BaSr2Tl3S3Cl3 [Cm], +1% biaxial strain in the (001) plane by r²SCAN => ΔE vs. the undeformed cell 0.969 meV per atom, average in-plane stress (tensile positive) 0.478 GPa
ordered AlSb$_{0.75}$As$_{0.25}$ [R$\bar{3}$m, no. 166], 6 GPa by r²SCAN => relative volume change -6.990 %
TiNi [Pmma, no. 51], at the lattice parameters of TiPd by r2SCAN+SOC => mean density of states in a window of roughly ±0.2 eV centred on E$_F$ 1.149 states/eV per atom
Zr$_2$Tl [I4/mmm, no. 139] by r²SCAN => mean density of states in a window of roughly ±0.2 eV centred on E$_F$ 0.728 states/eV per atom, ⟨v$_F$⟩ 3.636 10⁵ m/s
CdBiO$_2$Cl [P2$_1$/m, no. 11] by r²SCAN => E$_{form}$ -1.38 eV/atom
Li2N3Br [P4/mbm] by mBEEF => mean atomic volume 14.8 Å³ per atom
MoRu$_2$ [C2/c, no. 15] by r2SCAN+rVV10 => mean density of states in a window of roughly ±0.2 eV centred on E$_F$ 0.790 states/eV per atom
Cd$_2$PbS$_2$Se [P1, no. 1], at the lattice parameters of Cd$_2$HgS$_2$Se by LDA => theoretical E$_g$ (direct) 0.943 eV